Computed values

Within Boltzmann equation in r²SCAN, RuSi2 (space group Cmce) is found to have a share of the lattice thermal conductivity that is tunnelling between modes at 300 K by the Boltzmann equation in r2SCAN of 2.38 %, a ratio of the best direction's lattice thermal conductivity to the worst's at 300 K by the Boltzmann equation in r2SCAN of 1.14, a lattice thermal conductivity in its worst direction at 300 K by the Boltzmann equation in r2SCAN of 18.79 W/(m K), a mean width of the phonons, as a share of their frequency, at 300 K by the Boltzmann equation in r2SCAN of 0.38 % and a mean lattice thermal conductivity in r2SCAN at 300 K of 19.9 W/(m K).

SrCu3Ru4O12 (space group Im-3) (u: 12.0, double counting: fixed, kelvin: 600) was studied in r²SCAN+DMFT at 600 K with U = 12 eV and a fixed double counting, where its magnetic ions' share of the states at the poorer edge of the gap by DMFT, taken as 0 if there is no gap or a wide band sets it equals 0.00 %.

Experimentally, CdAs2 (I4122) has a density of 5.64 g/cm³ (tetragonal). CdAs2 (space group I4_122) was studied in r²SCAN+rVV10, where its density equals 5.83 g/cm³, its energy above competing phases equals -25 meV/atom and its cohesive energy equals 2.62 eV/atom.

Within B3LYP, MgBeSn2P4 (space group I-4) is found to have a calculated least direct gap of 2.17 eV, a calculated band gap with spin-orbit coupling of 2.11 eV, a density of 3.56 g/cm³ and an energy above competing phases of 41 meV/atom.

Within DFT-r2SCAN, CuAlGeTe4 (space group I-4) is found to have an electron-phonon coupling λ with 0.1 holes per atom in r2SCAN of 0.35, a logarithmic mean energy of the phonons that couple with 0.1 holes per atom in r2SCAN of 8.6 meV, a superconducting temperature by anisotropic theory with 0.1 holes per atom in r2SCAN of 0.2 K and a superconducting temperature with 0.1 holes per atom in r2SCAN of 0.1 K.

Sc3AlSi2 (space group Cmcm) was studied in r²SCAN, for the best-conducting or the mean polarisation (remark: above a zero of ε1 at 1.29 eV that is too damped to count), where its energy of the lowest plasmon for the best-conducting or the mean polarisation equals 15.45 eV.

Within DFT-r2SCAN, Y3Se2S (space group Immm) is found to have a least plasma energy over polarisations of 3.68 eV, a ratio of the second-greatest to the greatest of the three principal plasma energies of 0.88, a share of sunlight that a flat surface absorbs of 31 %, a transmittance of daylight through a film 10 nm thick of 71 %, a plasmonic quality −ε1/ε2 at 633 nm of 1.91 and a reflectance at 633 nm of 74 %.

Within PBEsol, with HSE06's band energies, Ca3SnTe4 (space group P4/mmm) is found to have a momentum relaxation time of holes of 14 fs, a hole mobility along c, where the crystal is tetragonal, trigonal or hexagonal of 5 cm²/(V s), a hole mobility from full matrix elements, along the best axis of 380 cm²/(V s), a size of the Seebeck coefficient with 10¹⁸ holes per cm³, by that model of 370 μV/K, a holes' density-of-states mass on HSE06's bands of 0.49 mₑ and an electron mobility in the basal plane, where the crystal is tetragonal, trigonal or hexagonal of 230 cm²/(V s).

In experiments on ZnFe2O4 (Fd-3m), the band gap is 1.9 eV (spinel). Within DFT-HSE06, spinel ZnFe2O4 (space group Fd-3m) is found to have a calculated band gap of 2.42 eV.

Within DFT-r2SCAN, the (11-1) surface of MnPdO4 (space group P21/c) is found to have a surface energy of 1.07 J/m².

NiGeO3 (space group R-3) was studied in DFT-r2SCAN, where its bulk modulus equals 218 GPa.

Within DFT-HSE06, pyrochlore-type La2Zr2O7 is found to have a calculated band gap of 5.60 eV.

TaNb2Al (space group Cmmm) was studied in DFT-r2SCAN, where its volume equals 17.5 Å³ per atom.

Within DFT-r2SCAN, CaCu3Zn2 (space group P6/mmm) is found to have a formation energy of -0.20 eV per atom.

a (0001)-oriented LiSr4In3 surface (space group R-3m) was studied in r²SCAN+rVV10, where its surface energy equals 0.57 J/m².

Sr3Sc(BO3)3 (space group R-3) was studied in DFT-HSE06, where its calculated band gap equals 6.67 eV.

Within Boltzmann equation in the hybrid HSE06, GeO (space group P2_12_12_1) is found to have a share of the lattice thermal conductivity that is tunnelling between modes at 300 K by the Boltzmann equation in HSE06 of 8.87 %, a ratio of the lattice thermal conductivity in HSE06 at 300 K in the best direction to that in the worst of 1.07, a lattice thermal conductivity in HSE06 at 300 K in the worst direction of 2.67 W/(m K), a mean width of the phonons, as a share of their frequency, in HSE06 at 300 K of 2.7 % and a mean lattice thermal conductivity at 300 K by the Boltzmann equation in HSE06 of 2.75 W/(m K).

Within DFT-r2SCAN, the (30-32) surface of ScPtIn (space group P-62m) is found to have a surface energy of 1.27 J/m².

Within DFT-HSE06, PbGeTe2 (space group Pm) is found to have a calculated band gap of 0.91 eV.

Within r²SCAN+rVV10, with independent particles, V3Mn4Al (space group Pmmm) is found to have a film's extinction coefficient k at 193 nm of 1.98 and a film's refractive index n at 193 nm of 1.09.

Within DFT-PBEsol, YFeCo3B (space group P6/mmm) is found to have a largest spin polarisation along any direction of a current that phonons alone scatter of 0.00 %, a size of the mean spin polarisation of a current that phonons alone scatter of 0.00 % and a phonon-limited resistivity at 300 K along the best direction of 124.83 μΩ cm.

Ba2LaRh (space group P4/nmm) was studied in r²SCAN+rVV10, where its density equals 5.06 g/cm³, its energy above competing phases equals 57 meV/atom, its cohesive energy equals 3.96 eV/atom and its states at Fermi level equals 0.62 per eV per atom.

a (015)-oriented Sc3Ni4Ge4 surface (space group Immm) (spin-paired calculation) was studied in r²SCAN+rVV10, where its surface energy equals 1.85 J/m².

Within r²SCAN+D4, SiNCl (space group Pca21) is found to have a density of 2.46 g/cm³ and an energy above competing phases of -9 meV/atom.